First-principles data

r²SCAN+rVV10 run on LaY2ScSb4 [P2/m] finished: mean interband ε″ (800–2500 nm) = 10
r2SCAN meta-GGA run on Y4MgZn2Ga [R-3m] finished: mean interband ε″ (800–2500 nm) = 16
r2SCAN meta-GGA run on ZrNiSi [P21/m] finished: mean interband ε″ (800–2500 nm) = 28
r2SCAN meta-GGA run on tetragonal MnNi6Al [P4/mmm] finished: mean interband ε″ (800–2500 nm) = 33
r2SCAN meta-GGA run on AuAs2 [Pnnm] finished: mean interband ε″ (800–2500 nm) = 24
r2SCAN meta-GGA run on La3Ir2Cu2Ge4 [Immm] finished: mean interband ε″ (800–2500 nm) = 21
r2SCAN meta-GGA run on CuAu5 [P4/mmm] finished: mean interband ε″ (800–2500 nm) = 3.2
r2SCAN meta-GGA run on orthorhombic ZrPt4In [Cmcm] finished: mean interband ε″ (800–2500 nm) = 28
r2SCAN meta-GGA run on hexagonal YZnGe [P63/mmc] finished: mean interband ε″ (800–2500 nm) = 17
r2SCAN meta-GGA run on hexagonal LaCuGe [P63/mmc] finished: mean interband ε″ (800–2500 nm) = 23
r²SCAN+rVV10 run on monoclinic La4IrNSe2 [P2/m] finished: mean interband ε″ (800–2500 nm) = 8.5
r2SCAN meta-GGA run on V5SiB2 [I4/mcm] finished: mean interband ε″ (800–2500 nm) = 42
r2SCAN meta-GGA run on tetragonal TbFe2Si2 [I4/mmm] finished: mean interband ε″ (800–2500 nm) = 27
r2SCAN meta-GGA run on Hf3TiSb2P2 [P3m1] finished: mean interband ε″ (800–2500 nm) = 35
r2SCAN meta-GGA run on MgPd3Au12 [P4/mmm] finished: mean interband ε″ (800–2500 nm) = 20
r2SCAN meta-GGA run on tetragonal Ti3PdZn2 [P4mm] finished: mean interband ε″ (800–2500 nm) = 33
r2SCAN meta-GGA run on NiRhIr2 [C2/m] finished: mean interband ε″ (800–2500 nm) = 98
r2SCAN meta-GGA run on Sc2PtCu2AuAl2 [P-4m2] finished: mean interband ε″ (800–2500 nm) = 26
r2SCAN meta-GGA run on monoclinic Sc2Pd4Au3 [C2/m] finished: mean interband ε″ (800–2500 nm) = 29
r2SCAN meta-GGA run on rhombohedral Sc4Ru2RhGa [R-3m] finished: mean interband ε″ (800–2500 nm) = 46
r²SCAN+rVV10 run on tetragonal Ti3Se2 [I4/mmm] finished: mean interband ε″ (800–2500 nm) = 15
r2SCAN meta-GGA run on TaNiIr [C2/m] finished: mean interband ε″ (800–2500 nm) = 42
r2SCAN meta-GGA run on tetragonal Zr4Zn3In [P4/mmm] finished: mean interband ε″ (800–2500 nm) = 33
r2SCAN meta-GGA run on LaY2Ga6 [P6/mmm] finished: mean interband ε″ (800–2500 nm) = 12
r2SCAN meta-GGA run on monoclinic PdAg5Au6 [C2/m] finished: mean interband ε″ (800–2500 nm) = 13
r2SCAN meta-GGA run on hexagonal Nb2RhGa3 [P63/mmc] finished: mean interband ε″ (800–2500 nm) = 40
r2SCAN meta-GGA run on hexagonal Zr6NiPb2 [P-62m] finished: mean interband ε″ (800–2500 nm) = 30
r2SCAN meta-GGA run on tetragonal Mg2Au6Al [P42/mnm] finished: mean interband ε″ (800–2500 nm) = 68
r2SCAN meta-GGA run on monoclinic Au4In [C2/m] finished: mean interband ε″ (800–2500 nm) = 22
r2SCAN meta-GGA run on tetragonal Ca4AsP2 [I-42d] finished: mean interband ε″ (800–2500 nm) = 9.1
r2SCAN meta-GGA run on hexagonal Sc3Zr3FeSb2 [P-62m] finished: mean interband ε″ (800–2500 nm) = 36
r2SCAN meta-GGA run on orthorhombic TbMnSi [Pnma] finished: mean interband ε″ (800–2500 nm) = 27